Simulation summary

Ba2PCl(0001) deposited on BaNiO3(10-10) by r²SCAN+rVV10 with HSE06 band edges -> ΔE_v (Ba2PCl relative to BaNiO3) 2.30 eV, ΔE_c (Ba2PCl relative to BaNiO3) 0.915 eV
Ag/InGaAs2(110) by r²SCAN -> energy per unit interface area 0.719 J/m²
Im-3m W(111) on Pa-3 FeS2(100) by r²SCAN+rVV10 (remark: this method failed a lab check: work of separation) -> work of separation per unit area 2.80 J/m²
NaBr(100) with an IrP3(100) overlayer by r²SCAN+rVV10 -> work of separation per unit area 0.227 J/m², shortest nearest-neighbour distance across the interface 2.99 Å, interfacial dipole 0.295 eV
orthorhombic La2GeAs(1 1 1) surface (Cmcm) by r²SCAN -> workfunction 3.1 eV
CaF2(111) with a trigonal La2O3(0001) overlayer by r²SCAN+rVV10 -> work of separation per unit area 1.34 J/m², shortest nearest-neighbour distance across the interface 2.47 Å, interfacial dipole -0.500 eV
Y2Si2O7(110) deposited on InAs(110) by r²SCAN+rVV10 with HSE06 band edges -> ΔE_v (Y2Si2O7 relative to InAs) -3.04 eV, ΔE_c (Y2Si2O7 relative to InAs) 3.29 eV
monolayer phosphorene stacked on monolayer MoTeSe by r²SCAN+rVV10 with HSE06 band edges -> ΔE_c (phosphorene relative to MoTeSe) 0.365 eV
TaSb2(20-1) with a RuO2(110) overlayer, lattice match 2 by r²SCAN+rVV10 -> work of separation per unit area 1.53 J/m², shortest nearest-neighbour distance across the interface 1.87 Å, Φ(RuO2) − Φ(TaSb2) 0.706 eV
F-43m CuI(110) on Fd-3m Si(110), fit 2 by r²SCAN+rVV10 with HSE06 band edges -> ΔE_v (CuI relative to Si) -0.205 eV, ΔE_c (CuI relative to Si) 1.24 eV
Ti3Pt on amorphous HfSiO4 by r²SCAN with HSE06 band edges (remark: a learned potential made the glass; doubtful) -> φ_Bp 4.81 eV
P63mc InN(0001)B on P63/mmc MoTe2(0001), fit 2 by r²SCAN+rVV10 -> work of separation per unit area 0.531 J/m², shortest nearest-neighbour distance across the interface 3.31 Å
As(0001) with a MnPd(110) overlayer by r²SCAN+rVV10 -> work of separation per unit area 1.44 J/m², shortest nearest-neighbour distance across the interface 2.45 Å, Φ(MnPd) − Φ(As) -0.180 eV
cubic ZrO2(111) with a RuB2(100) overlayer by r²SCAN+rVV10 (remark: this method failed a lab check: work of separation) -> work of separation per unit area 1.38 J/m²
BiOF(001) with a Lu2O3(100) overlayer by r²SCAN+rVV10 -> work of separation per unit area 1.22 J/m², shortest nearest-neighbour distance across the interface 2.14 Å, interfacial dipole 0.629 eV
tetragonal CrGe2 (I4/mmm) by GGA-PBEsol -> heat of formation 0.0 eV per atom
Zn2SiO4(11-20) with an YSe(100) overlayer by r²SCAN+rVV10 -> shortest nearest-neighbour distance across the interface 2.01 Å, interfacial dipole -2.31 eV
TlSbTe2(0001) with an Ag(111) overlayer by r²SCAN+rVV10 -> shortest nearest-neighbour distance across the interface 2.74 Å, interfacial dipole 0.887 eV
Ar(110) with a Mg2Si(110) overlayer by r²SCAN+rVV10 -> work of separation per unit area 0.0520 J/m², shortest nearest-neighbour distance across the interface 3.97 Å, interfacial dipole 0.180 eV
GaAs(100) with a ZnGa2O4(100) overlayer, lattice match 2 by r²SCAN+rVV10 -> shortest nearest-neighbour distance across the interface 1.89 Å, interfacial dipole -0.0249 eV
NdNbO4(010) deposited on tetragonal HfO2(100) by r²SCAN+rVV10 with HSE06 band edges (remark: 4f levels left out) -> ΔE_v (NdNbO4 relative to HfO2) -0.759 eV, ΔE_c (NdNbO4 relative to HfO2) -1.88 eV
1L-MoSi2N4/Zn(0001) interface by r²SCAN+rVV10 -> unrelaxed work of separation W_sep 0.362 J/m², interfacial spacing 3.41 Å, WF of the contact 4.19 eV, ΔE_vac on adding the sheet -0.353 eV
LiI(110) with a NiSi2(110) overlayer by r²SCAN+rVV10 (remark: this method failed a lab check: work of separation) -> work of separation per unit area 0.337 J/m²
TiPtGe(100) deposited on InGaP2(100) [zincblende (110)] by r²SCAN+rVV10 with HSE06 band edges -> ΔE_v (TiPtGe relative to InGaP2) 0.411 eV, ΔE_c (TiPtGe relative to InGaP2) 0.135 eV
monolayer MgAl2S4 stacked on monolayer PtSe2 by r²SCAN+rVV10 with HSE06 band edges (remark: this method failed a lab check: barrier for holes) -> ΔE_v (PtSe2 relative to MgAl2S4) 0.146 eV
Gd3GaO6(110) with a MgTi2O5(001) overlayer by r²SCAN+rVV10 -> work of separation per unit area 1.59 J/m², shortest nearest-neighbour distance across the interface 1.79 Å, interfacial dipole 1.39 eV
GaN/Al0.1875Ga0.8125N on AlN(0001) by HSE06 + spin-orbit coupling (remark: this method failed a lab check: barrier for holes) -> ΔE_v (GaN relative to Al0.1875Ga0.8125N) 0.148 eV
Sr(111) on KCl(001) (rock salt structure) by r²SCAN+rVV10 with HSE06 band edges -> φ_Bn 1.05 eV
CdTe/Zn0.1875Cd0.8125Te on Cd0.5625Mg0.4375Te(001) by HSE06 + spin-orbit coupling -> ΔE_c (Zn0.1875Cd0.8125Te relative to CdTe) 0.0525 eV, ΔE_v (CdTe relative to Zn0.1875Cd0.8125Te) -0.00495 eV, theoretical band gap of CdTe 1.26 eV, theoretical band gap of Zn0.1875Cd0.8125Te 1.31 eV
hexagonal Si3N4(0001) deposited on Ar(111) by r²SCAN+rVV10 with HSE06 band edges -> ΔE_v (Si3N4 relative to Ar) 4.41 eV, ΔE_c (Si3N4 relative to Ar) -0.209 eV
Fe3Si(111) on hexagonal CdS(10-10) by r²SCAN+rVV10 with HSE06 band edges (remark: this method failed a lab check: a barrier's change between two metals on one substrate) -> φ_Bn 0.285 eV, φ_Bp 1.91 eV
P213 CoSi(110) on Fd-3m C(110) by r²SCAN+rVV10 with HSE06 band edges (remark: this method failed a lab check: a barrier's change between two metals on one substrate) -> φ_Bn 4.28 eV, φ_Bp 1.03 eV